Y$_6$CAs$_2$ (P2$_1$/c, no. 14) by r²SCAN -> band centre from the Fermi level (filled shells, As 4p) -3.43 eV
V$_2$YSi$_2$ (I4/mmm, no. 139) by r²SCAN -> mean Bader basin volume (Y) 14.7 Å³, mean Bader basin volume (V) 12.7 Å³, mean Bader basin volume (Si) 21.6 Å³
TiCrMn$_2$Te$_6$ (R3, no. 146) by r²SCAN+rVV10 -> magnetisation 0.54 T, spin polarisation at Fermi level 93 %
Fe$_2$TlS$_2$ (Cmcm, no. 63) by HSE -> calculated band gap 1.28 eV
CaLi$_2$ (Fd-3m, no. 227) by r²SCAN -> calculated band gap 0.00 eV
UTl$_4$O$_5$ (I4/m, no. 87) by HSE -> calculated band gap 2.48 eV
FeGeF$_4$ (Pmn2$_1$, no. 31) by r²SCAN+U -> nearest neighbours (Fe–F) 1.92 Å, nearest neighbours (Ge–F) 1.96 Å
Na2YNpO6 (P21/c) by r²SCAN shifted to the HSE06 gap -> onset of direct absorption at 1 per μm 4.05 eV, calculated onset above band gap 0.90 eV, onset of direct absorption at 10 per μm 4.17 eV, direct absorption at 589 nm 0.00 per μm, efficiency of an ideal solar cell 0.5 μm thick by direct absorption 1.4 %
Zn$_{10}$Mn$_3$ (Fmm2, no. 42) by r²SCAN -> states at the Fermi level 0.30 per eV per atom
Bi$_2$TlO$_4$Cl (P4/mmm, no. 123) by r²SCAN shifted to the HSE06 gap -> refractive index at long wavelengths 2.30, electronic permittivity 5.29, refractive index at 589 nm 2.40, birefringence at long wavelengths 0.093, birefringence at 589 nm 0.090, onset of direct absorption at 1 per μm 3.00 eV
Ga$_3$Ir$_5$ (Cmmm, no. 65) by r²SCAN -> volume 14.1 Å³/atom
ErPdIn (P-62m) by r²SCAN -> electrons per atom (filled shells, In 5p) 2.3, band centre from the Fermi level (filled shells, In 5p) -2.45 eV